First-principles data

## an O vacancy near the interface of amorphous Al2O3 on amorphous InGa3Zn2O8, 0.4 Å into the amorphous Al2O3 from interface 2
HISS results
remark: one site in one model; a metastable level in HSE06; a nearby site is lower; a lower state of another sort isn't counted; the same calculation in HSE06 missed its lab check
Et − Ev (+1/0), a-InGa3Zn2O8: 3.34 eV

## O-vacancy defect near the interface of an amorphous HfO2 film on amorphous InGa3Zn2O8, 0.7 angstroms inside the InGa3Zn2O8 (amorphous) from interface 1
HISS results
remark: one site in one model; a metastable level in HSE06; the glass itself may hold the carrier; includes a wider rearrangement of the stack; the same calculation in HSE06 missed its lab check
Et − Ev (+1/0), a-InGa3Zn2O8: 2.91 eV